Calculated properties

cubic zirconium carbide (ZrC) [#225], interstitial H diffusion, without tunneling correction | RPBE + harmonic transition-state theory on rescaled r²SCAN geometries and vibrations (remark: not checked against measurements; most of the impurity would be trapped at vacancies, so a measured diffusivity would be lower) | log10 of the diffusion coefficient in m²/s at 100 °C: -14.1 | log10 of the diffusion coefficient in m²/s at 400 °C: -10.9 | log10 of the diffusion coefficient in m²/s at 800 °C: -9.4 | Arrhenius activation energy E_a of diffusion at 400 °C: 0.54 eV | log₁₀ of the diffusivity prefactor in m²/s at 400 °C: -6.9
orthorhombic titanium silicide (TiSi2) [#70], interstitial O diffusion, a < b < c, along [100], the fastest diffusion direction | PBEsol + harmonic transition-state theory on rescaled r²SCAN geometries and vibrations (remark: not checked against measurements; reaching this path from the most stable site may cost more) | log10 of the diffusion coefficient in m²/s at 100 °C: -13.5 | log10 of the diffusion coefficient in m²/s at 400 °C: -10.3 | log10 of the diffusion coefficient in m²/s at 800 °C: -8.9 | Arrhenius activation energy E_a of diffusion at 400 °C: 0.52 eV | log₁₀ of the diffusivity prefactor in m²/s at 400 °C: -6.4
cubic Pd [#225], interstitial C diffusion | PBEsol + harmonic transition-state theory on rescaled r²SCAN geometries and vibrations (remark: the same calculation in r2SCAN missed its lab check on diffusivities; run without spin, though r2SCAN would give the crystal moments) | log10 of the diffusion coefficient in m²/s at 100 °C: -24.8 | log10 of the diffusion coefficient in m²/s at 400 °C: -16.5 | log10 of the diffusion coefficient in m²/s at 800 °C: -12.7 | Arrhenius activation energy E_a of diffusion at 400 °C: 1.37 eV | log₁₀ of the diffusivity prefactor in m²/s at 400 °C: -6.2
excess hydrogen atom in a-Ir45Ta55, mean of per-cell values, not corrected for tunneling | PBEsol + harmonic transition-state theory on rescaled r²SCAN geometries and vibrations (remark: the same calculation in r2SCAN missed its lab check on diffusion barriers; for H in metallic glasses such barriers are mostly above the measured ones; a learned potential made the glass; may be off by several orders of magnitude) | log10 of the diffusion coefficient in m²/s at 25 °C: -22.8 | log10 of the diffusion coefficient in m²/s at 100 °C: -19.5 | log10 of the diffusion coefficient in m²/s at 400 °C: -13.7
an extra C atom in amorphous Ta4N5, mean over cells, no tunneling | RPBE + harmonic transition-state theory on rescaled r²SCAN geometries and vibrations (remark: not checked against measurements; the glass itself settled at a site, which makes this unsure; for H in metallic glasses such barriers are mostly above the measured ones; a learned potential made the glass; may be off by several orders of magnitude) | log10 of the diffusion coefficient in m²/s at 25 °C: -59.0 | log10 of the diffusion coefficient in m²/s at 100 °C: -48.5 | log10 of the diffusion coefficient in m²/s at 400 °C: -29.9
excess nitrogen atom in a-WSi2, mean of per-cell values, not corrected for tunneling | r²SCAN + harmonic transition-state theory (remark: not checked against measurements; for H in metallic glasses such barriers are mostly above the measured ones; a learned potential made the glass; may be off by several orders of magnitude) | log10 of the diffusion coefficient in m²/s at 25 °C: -44.1 | log10 of the diffusion coefficient in m²/s at 100 °C: -36.6 | log10 of the diffusion coefficient in m²/s at 400 °C: -23.3
Pt [Fm-3m], B migration by the interstitial mechanism | r²SCAN+rVV10 + harmonic transition-state theory on rescaled r²SCAN geometries and vibrations (remark: the same calculation in r2SCAN missed its lab check on diffusivities; run without spin, though r2SCAN would give the crystal moments) | log10 of the diffusion coefficient in m²/s at 100 °C: -23.0 | log10 of the diffusion coefficient in m²/s at 400 °C: -15.5 | log10 of the diffusion coefficient in m²/s at 800 °C: -12.0 | Arrhenius activation energy E_a of diffusion at 400 °C: 1.25 eV | log₁₀ of the diffusivity prefactor in m²/s at 400 °C: -6.1
WC [P-6m2], O migration by the interstitial mechanism, in the slowest direction, within the (001) plane | r²SCAN + harmonic transition-state theory (remark: not checked against measurements; a lower path may have been missed; most of the impurity would be trapped at vacancies, so a measured diffusivity would be lower) | log10 of the diffusion coefficient in m²/s at 100 °C: -44.5 | log10 of the diffusion coefficient in m²/s at 400 °C: -27.2 | log10 of the diffusion coefficient in m²/s at 800 °C: -19.1 | Arrhenius activation energy E_a of diffusion at 400 °C: 2.88 eV | log₁₀ of the diffusivity prefactor in m²/s at 400 °C: -5.6
tetragonal intermetallic NbAl3 [#139], interstitial H diffusion, over-barrier hopping only, along the fastest axis, (001) in-plane | r²SCAN + harmonic transition-state theory (remark: not checked against measurements) | log10 of the diffusion coefficient in m²/s at 100 °C: -13.2 | log10 of the diffusion coefficient in m²/s at 400 °C: -9.9 | log10 of the diffusion coefficient in m²/s at 800 °C: -8.4 | Arrhenius activation energy E_a of diffusion at 400 °C: 0.54 eV | log₁₀ of the diffusivity prefactor in m²/s at 400 °C: -5.9
tetragonal titanium nitride (Ti2N) [#136], interstitial F diffusion, in the (001) plane, where transport is slowest | RPBE + harmonic transition-state theory on rescaled r²SCAN geometries and vibrations (remark: not checked against measurements) | log10 of the diffusion coefficient in m²/s at 100 °C: -35.7 | log10 of the diffusion coefficient in m²/s at 400 °C: -23.1 | log10 of the diffusion coefficient in m²/s at 800 °C: -17.2 | Arrhenius activation energy E_a of diffusion at 400 °C: 2.10 eV | log₁₀ of the diffusivity prefactor in m²/s at 400 °C: -7.4
IrAl [Pm-3m], F migration by the interstitial mechanism | r²SCAN + harmonic transition-state theory (remark: not checked against measurements; the real crystal is probably full of vacancies, unlike this ideal one; most of the impurity would be trapped at vacancies, so a measured diffusivity would be lower) | log10 of the diffusion coefficient in m²/s at 100 °C: -13.4 | log10 of the diffusion coefficient in m²/s at 400 °C: -10.5 | log10 of the diffusion coefficient in m²/s at 800 °C: -9.2 | Arrhenius activation energy E_a of diffusion at 400 °C: 0.47 eV | log₁₀ of the diffusivity prefactor in m²/s at 400 °C: -7.0
tetragonal intermetallic CuAl2 [#140], interstitial Cl diffusion, in the (001) plane, where transport is slowest | r²SCAN + harmonic transition-state theory (remark: not checked against measurements; most of the impurity would be trapped at vacancies, so a measured diffusivity would be lower) | log10 of the diffusion coefficient in m²/s at 100 °C: -33.6 | log10 of the diffusion coefficient in m²/s at 400 °C: -21.3 | log10 of the diffusion coefficient in m²/s at 800 °C: -15.6 | Arrhenius activation energy E_a of diffusion at 400 °C: 2.05 eV | log₁₀ of the diffusivity prefactor in m²/s at 400 °C: -6.0
orthorhombic nickel silicide (NiSi) [#62], interstitial Cl diffusion, Cl on the Si site with that atom kicked out in the ground state, along the fastest diffusion direction, [010] | r²SCAN + harmonic transition-state theory (remark: not checked against measurements; the small cell strains the interstitial, raising its energy; the small cell strains the saddle, raising its energy; one saddle of the network is mostly a move of host atoms, with an assumed prefactor; an unconverged hop may be higher; a lower path may have been missed; most of the impurity would be trapped at vacancies, so a measured diffusivity would be lower; reaching this path from the most stable site may cost more) | log10 of the diffusion coefficient in m²/s at 100 °C: -28.9 | log10 of the diffusion coefficient in m²/s at 400 °C: -19.0 | log10 of the diffusion coefficient in m²/s at 800 °C: -14.4 | Arrhenius activation energy E_a of diffusion at 400 °C: 1.65 eV | log₁₀ of the diffusivity prefactor in m²/s at 400 °C: -6.7
Ru [P63/mmc], N migration by the interstitial mechanism, in the fastest direction, along [001] | r²SCAN + harmonic transition-state theory (remark: this method missed its lab check on diffusivities) | log10 of the diffusion coefficient in m²/s at 100 °C: -20.3 | log10 of the diffusion coefficient in m²/s at 400 °C: -14.2 | log10 of the diffusion coefficient in m²/s at 800 °C: -11.3 | Arrhenius activation energy E_a of diffusion at 400 °C: 1.02 eV | log₁₀ of the diffusivity prefactor in m²/s at 400 °C: -6.5
excess fluorine atom in a-TaN, mean of per-cell values, not corrected for tunneling | RPBE + harmonic transition-state theory on rescaled r²SCAN geometries and vibrations (remark: not checked against measurements; an unconverged hop may be higher; leaves out a cell with no converged saddle; for H in metallic glasses such barriers are mostly above the measured ones; a learned potential made the glass; may be off by several orders of magnitude) | log10 of the diffusion coefficient in m²/s at 25 °C: -52.2 | log10 of the diffusion coefficient in m²/s at 100 °C: -43.1 | log10 of the diffusion coefficient in m²/s at 400 °C: -26.8
VC [Fm-3m], H migration by the interstitial mechanism, no tunneling | r²SCAN + harmonic transition-state theory (remark: not checked against measurements; run without spin, though r2SCAN would give the crystal moments; most of the impurity would be trapped at vacancies, so a measured diffusivity would be lower) | log10 of the diffusion coefficient in m²/s at 100 °C: -10.5 | log10 of the diffusion coefficient in m²/s at 400 °C: -8.6 | log10 of the diffusion coefficient in m²/s at 800 °C: -7.7 | Arrhenius activation energy E_a of diffusion at 400 °C: 0.31 eV | log₁₀ of the diffusivity prefactor in m²/s at 400 °C: -6.3
Ni3Al [Pm-3m], H migration by the interstitial mechanism, no tunneling | r²SCAN+rVV10 + harmonic transition-state theory on rescaled r²SCAN geometries and vibrations (remark: not checked against measurements; run without spin, though r2SCAN would give the crystal moments) | log10 of the diffusion coefficient in m²/s at 100 °C: -21.8 | log10 of the diffusion coefficient in m²/s at 400 °C: -14.4 | log10 of the diffusion coefficient in m²/s at 800 °C: -11.0 | Arrhenius activation energy E_a of diffusion at 400 °C: 1.22 eV | log₁₀ of the diffusivity prefactor in m²/s at 400 °C: -5.2
Ni [Fm-3m], F migration by the interstitial mechanism, ferromagnetic | PBEsol + harmonic transition-state theory on rescaled RPBE geometries and vibrations (remark: not checked against measurements; most of the impurity would be trapped at vacancies, so a measured diffusivity would be lower) | log10 of the diffusion coefficient in m²/s at 100 °C: -12.6 | log10 of the diffusion coefficient in m²/s at 400 °C: -9.8 | log10 of the diffusion coefficient in m²/s at 800 °C: -8.5 | Arrhenius activation energy E_a of diffusion at 400 °C: 0.47 eV | log₁₀ of the diffusivity prefactor in m²/s at 400 °C: -6.3
cubic Cu [#225], interstitial P diffusion | RPBE + harmonic transition-state theory on rescaled r²SCAN geometries and vibrations (remark: not checked against measurements; most of the impurity would be trapped at vacancies, so a measured diffusivity would be lower) | log10 of the diffusion coefficient in m²/s at 100 °C: -14.3 | log10 of the diffusion coefficient in m²/s at 400 °C: -11.1 | log10 of the diffusion coefficient in m²/s at 800 °C: -9.6 | Arrhenius activation energy E_a of diffusion at 400 °C: 0.53 eV | log₁₀ of the diffusivity prefactor in m²/s at 400 °C: -7.1
Hf [P63/mmc], H migration by the interstitial mechanism, no tunneling, in the fastest direction, nearly isotropic | RPBE + harmonic transition-state theory on rescaled r²SCAN geometries and vibrations (remark: the same calculation in r2SCAN missed its lab check on activation energies) | log10 of the diffusion coefficient in m²/s at 100 °C: -11.8 | log10 of the diffusion coefficient in m²/s at 400 °C: -9.2 | log10 of the diffusion coefficient in m²/s at 800 °C: -8.1 | Arrhenius activation energy E_a of diffusion at 400 °C: 0.42 eV | log₁₀ of the diffusivity prefactor in m²/s at 400 °C: -6.1
tetragonal intermetallic TiAl [#123], interstitial H diffusion, slowest axis [001], without tunneling correction | RPBE + harmonic transition-state theory on rescaled r²SCAN geometries and vibrations (remark: not checked against measurements; run without spin, though r2SCAN would give the crystal moments) | log10 of the diffusion coefficient in m²/s at 100 °C: -16.1 | log10 of the diffusion coefficient in m²/s at 400 °C: -11.3 | log10 of the diffusion coefficient in m²/s at 800 °C: -9.2 | Arrhenius activation energy E_a of diffusion at 400 °C: 0.78 eV | log₁₀ of the diffusivity prefactor in m²/s at 400 °C: -5.5
cubic cobalt silicide (CoSi) [#198], interstitial F diffusion | RPBE + harmonic transition-state theory on rescaled r²SCAN geometries and vibrations (remark: not checked against measurements; most of the impurity would be trapped at vacancies, so a measured diffusivity would be lower) | log10 of the diffusion coefficient in m²/s at 100 °C: -13.3 | log10 of the diffusion coefficient in m²/s at 400 °C: -10.2 | log10 of the diffusion coefficient in m²/s at 800 °C: -8.7 | Arrhenius activation energy E_a of diffusion at 400 °C: 0.52 eV | log₁₀ of the diffusivity prefactor in m²/s at 400 °C: -6.3
orthorhombic nickel silicide (Ni2Si) [#62], interstitial O diffusion, along [010], the fastest diffusion direction | r²SCAN + harmonic transition-state theory (remark: not checked against measurements) | log10 of the diffusion coefficient in m²/s at 100 °C: -21.1 | log10 of the diffusion coefficient in m²/s at 400 °C: -14.8 | log10 of the diffusion coefficient in m²/s at 800 °C: -11.8 | Arrhenius activation energy E_a of diffusion at 400 °C: 1.05 eV | log₁₀ of the diffusivity prefactor in m²/s at 400 °C: -6.9
cubic tantalum carbide (TaC) [#225], interstitial N diffusion | r²SCAN + harmonic transition-state theory (remark: not checked against measurements; most of the impurity would be trapped at vacancies, so a measured diffusivity would be lower) | log10 of the diffusion coefficient in m²/s at 100 °C: -21.1 | log10 of the diffusion coefficient in m²/s at 400 °C: -14.7 | log10 of the diffusion coefficient in m²/s at 800 °C: -11.6 | Arrhenius activation energy E_a of diffusion at 400 °C: 1.08 eV | log₁₀ of the diffusivity prefactor in m²/s at 400 °C: -6.6